the (100) tetragonal CaNiO3 surface [I4/mcm] (5.0 Å thick film) was studied in HSEsol, where its magnetic moment equals 0.00 Bohr magnetons per atom. the (11-20) trigonal Tl2CrF6 surface [P-3m1] (8.7 Å thick film) was studied in HISS, where its magnetic moment equals 0.22 Bohr magnetons per atom. The (11-20) surface of RbMgCrBr6 [P312] (6.6 Å film) was studied in GGA-PBEsol, where its magnetic moment equals 0.33 Bohr magnetons per atom. the (111) cubic Rb2ReBr6 surface [Fm-3m] (12.1 Å thick film) was studied in HSE06 hybrid DFT (remark: not the ground state), where its magnetic moment equals 0.33 Bohr magnetons per atom. Within v2-sregTM, the (11-20) hexagonal ordered MnAs0.5Sb0.5 surface [P-6m2] (3.7 Å thick film) is found to have a magnetic moment of 1.73 Bohr magnetons per atom. Within PBEsol+U, the (10-10) trigonal TiMn2O6 surface [P-31m] (16.5 Å thick film) (remark: not the ground state) is found to have a magnetic moment of 0.67 Bohr magnetons per atom. Within HSE06 hybrid DFT, the (100) tetragonal CaMnIrGe2 surface [I-4m2] (4.0 Å thick film) is found to have a magnetic moment of 0.91 Bohr magnetons per atom. monoclinic MoGaO3 [C2/c] was studied in GGA-PBEsol (remark: not the ground state), where its magnetic moment equals 0.60 Bohr magnetons per atom.